Calculated properties

Within PBEsol, a neutral Co-on-Ni antisite (next to 4 Cu and 8 Ni) in CoNiCu [P4mm] (54-atom cell) (remark: doubtful) is found to have a net μ_spin per cell of 40.97 μ_B.
Within r²SCAN, the RhSb (001) surface [Pnma] (12.6 Å slab) is found to have a density of electronic states g(E) within roughly 0.2 eV on either side of the Fermi level of 0.393 states/eV per atom.
Ga2Al2NP3 [Pm] was studied in r²SCAN, where its cell parameter a equals 7.440 angstrom, its unit-cell parameter b equals 3.689 angstrom and its unit cell dimension c equals 10.32 angstrom.
Within PBEsol+U, MoWOsTe4 [P-1] is found to have a calculated bandgap of 0.36 eV.
Within SCAN, a neutral Al-on-In antisite (AlIn) in ordered In0.2Al0.8P [I-4m2] (50-atom supercell) is found to have a calculated largest gap near EF of 1.894 eV and a calculated electronic gap between occupied and empty levels of 1.894 eV.
Within HSEsol+SOC, the (100) surface of BaRuP [P4/nmm] (6.0 Å film) is found to have a vacuum work function of 2.94 eV.
the ordered Mg0.25Zn0.75S0.25Se0.75 (11-20) surface [P3m1] (6.0 Å slab) was studied in HSEsol, where its ionisation energy equals 6.67 eV.
Ba2CuAg3O4 [C2/m] was studied in PBEsol+D3(BJ), where its harmonic average of the effective mass of holes over crystal directions equals 0.652 m_e and its ΔE_mix vs. I41/amd BaAg2O2 and I41/amd BaCu2O2 equals -2.514 meV/atom.